| Formula | Space group | Method | Hyperbolic spectral bandwidth Δ(ħω) [eV] | Interband ε2 averaged over 800–2500 nm |
|---|---|---|---|---|
| TbPd2Ga | Pnma, No. 62 | r2SCAN meta-GGA | 0.00 | 32 |
| Sc4Pd2In5 | P2/m | r2SCAN meta-GGA | 0.00 | 41 |